- SrCaZn2Si2 in P-3m1: r2SCAN V/N 22.4 Å³/atom